DFT-PBE predicts that W₂MoO₉ (Cmmm) (+2.25% shear strain between [010] and [100]) has an elastic strain energy of 3.307 meV/atom and a τ_shear of 3.088 GPa.
rigid-ion Morse (force field) predicts that tetragonal BaTiO3 (P4mm) (+2.4% uniaxial strain along [001], other dimensions held) (remark: doubtful) has an elastic strain energy of 4.884 meV/atom and a uniaxial tensile stress (negative in compression) of 4.871 GPa.
PET-OMat-S+D3(BJ) (machine-learned potential) predicts that GaAlAsSb (R3m) (+2.25% shear strain between [0001] and [1-100]) has an elastic strain energy of 1.075 meV/atom and a τ_shear of 0.602 GPa.
DFT-PBEsol gives In₂CS (R3m) (-2% biaxial strain in the (0001) plane) an elastic strain energy of 10.07 meV/atom and a mean in-plane normal stress in the tension-positive convention of -3.945 GPa.
PET-OMAD-S (machine-learned potential) gives Ga₄Al₂P₅As (Pmm2) (-1.5% uniaxial strain along [010]) an elastic strain energy of 1.688 meV/atom and a uniaxial tensile stress (negative in compression) of -1.756 GPa.
MACE-MPA-0 (machine-learned potential) gives HfTi₃VN₅ (Cm) (+2% biaxial strain in the (100) plane) an elastic strain energy of 10.77 meV/atom and a mean in-plane normal stress in the tension-positive convention of 8.514 GPa.
SevenNet-0 (machine-learned potential) predicts that CoNiB (Fmmm) (-1.2% biaxial strain in the (100) plane) has an elastic strain energy of 2.749 meV/atom and a mean in-plane normal stress in the tension-positive convention of -4.278 GPa.
DFT-PBEsol gives Al4SbAs3 (P-43m) (+2.25% biaxial strain in the (001) plane, other dimensions held) an elastic strain energy of 11.02 meV/atom and a mean in-plane normal stress in the tension-positive convention of 3.093 GPa.
DFT-PBEsol predicts that MgGeN₂ (P3m1) (+1.6% biaxial strain in the (0001) plane, other dimensions held) has an elastic strain energy of 6.160 meV/atom and a mean in-plane normal stress in the tension-positive convention of 5.137 GPa.
DFT-PBE gives MgZn₃S₂Se₂ (Pm) (+3.6% shear strain between [001] and [100]) an elastic strain energy of 1.987 meV/atom and a τ_shear of 0.783 GPa.
CHGNet 0.3.0 (machine-learned potential) gives Ta4NbN5 (Amm2) (-3% biaxial strain in the (001) plane) an elastic strain energy of 27.91 meV/atom and a mean in-plane normal stress in the tension-positive convention of -13.64 GPa.
rev-vdW-DF2 predicts that WSnSe₄ (P6̄m2) (+2.4% biaxial strain in the (0001) plane) (remark: doubtful) has an elastic strain energy of 9.713 meV/atom.
DFT-PBE gives BC₂P (P222₁) (-2.4% uniaxial strain along [100]) an elastic strain energy of 7.640 meV/atom and a uniaxial tensile stress (negative in compression) of -12.00 GPa.
PBE+D4 gives cubic LaAlO₃ (Pm3̄m) (+2% biaxial strain in the (111) plane, other dimensions held) an elastic strain energy of 12.48 meV/atom and a mean in-plane normal stress in the tension-positive convention of 9.189 GPa.
DFT-PBEsol predicts that ZrTi₃O₈ (C222) (+1.2% biaxial strain in the (100) plane) has an elastic strain energy of 2.001 meV/atom and a mean in-plane normal stress in the tension-positive convention of 2.400 GPa.
PET-MAD-S 1.6 (machine-learned potential) gives In₄Al₄P₄Sb₃As (R3m) (+1% biaxial strain in the (0001) plane) an elastic strain energy of 1.987 meV/atom and a mean in-plane normal stress in the tension-positive convention of 1.201 GPa.
PBE+D3(BJ) predicts that W₃MoS₄Se₄ (Pmm2) (-2% biaxial strain in the (010) plane) has an elastic strain energy of 13.04 meV/atom and a mean in-plane normal stress in the tension-positive convention of -5.705 GPa.
PET-OMat-S (machine-learned potential) gives ZrTaNbVC4 (R3m) (+3% biaxial strain in the (0001) plane) an elastic strain energy of 29.98 meV/atom and a mean in-plane normal stress in the tension-positive convention of 13.89 GPa.
rev-vdW-DF2 predicts that Sc2Ge2Te5 (P-3m1) (+1.2% uniaxial strain along [11-20]) has an elastic strain energy of 0.794 meV/atom and a uniaxial tensile stress (negative in compression) of 0.772 GPa.
DFT-PBEsol predicts that In3PAs2 (Pmm2) (+1% biaxial strain in the (001) plane) has an elastic strain energy of 1.145 meV/atom and a mean in-plane normal stress in the tension-positive convention of 0.681 GPa.
PET-OMAD-S (machine-learned potential) gives MgCdZn8Se10 (P3m1) (+3% biaxial strain in the (10-10) plane) an elastic strain energy of 12.83 meV/atom and a mean in-plane normal stress in the tension-positive convention of 2.899 GPa.
PET-OMAD-S (machine-learned potential) predicts that Be₂Hf₂AlSb (P6̄m2) (+1.6% biaxial strain in the (0001) plane, other dimensions held) has an elastic strain energy of 6.448 meV/atom and a mean in-plane normal stress in the tension-positive convention of 3.821 GPa.
PET-MAD-S 1.6 (machine-learned potential) gives fluorite-type CoSi₂ (Fm3̄m) (-0.8% biaxial strain in the (110) plane) an elastic strain energy of 1.530 meV/atom and a mean in-plane normal stress in the tension-positive convention of -2.456 GPa.
DFT-r2SCAN predicts that In₂AlSb₂As (P3m1) (+2.4% biaxial strain in the (0001) plane, other dimensions held) has an elastic strain energy of 13.08 meV/atom and a mean in-plane normal stress in the tension-positive convention of 2.675 GPa.
MEAM (force field) predicts that Co2Pd (P-3m1) (-1% biaxial strain in the (0001) plane) has an elastic strain energy of 2.804 meV/atom and a mean in-plane normal stress in the tension-positive convention of -3.711 GPa.
DFT-r2SCAN gives Cd₄S₃Se (C2/m) (-1.5% biaxial strain in the (001) plane) an elastic strain energy of 4.661 meV/atom and a mean in-plane normal stress in the tension-positive convention of -2.204 GPa.
GFN1-xTB (tight binding) predicts that Pb₂SeTe (Pm) (+1.5% biaxial strain in the (010) plane) has an elastic strain energy of 3.969 meV/atom and a mean in-plane normal stress in the tension-positive convention of 1.357 GPa.
rigid-ion Morse (force field) gives Fe₂TiO₅ (Cmcm) (+1.5% biaxial strain in the (100) plane) an elastic strain energy of 3.814 meV/atom and a mean in-plane normal stress in the tension-positive convention of 3.581 GPa.
PET-MAD-S 1.6+D3(BJ) (machine-learned potential) gives tetradymite-type Sb2SeTe2 (R-3m) (+3% uniaxial strain along [11-20]) an elastic strain energy of 4.104 meV/atom and a uniaxial tensile stress (negative in compression) of 1.406 GPa.
GFN1-xTB (tight binding) predicts that h-BN (P6₃/mmc) (+1.5% biaxial strain in the (0001) plane) has an elastic strain energy of 13.36 meV/atom and a mean in-plane normal stress in the tension-positive convention of 15.03 GPa.
MEAM (force field) gives FeCoNi (Imm2) (+2% uniaxial strain along [100], other dimensions held) an elastic strain energy of 4.065 meV/atom and a uniaxial tensile stress (negative in compression) of 5.531 GPa.
PET-OMat-S (machine-learned potential) gives Co₂Ni₃Si₁₀ (I4/mmm) (-3% biaxial strain in the (001) plane) an elastic strain energy of 12.34 meV/atom and a mean in-plane normal stress in the tension-positive convention of -5.346 GPa.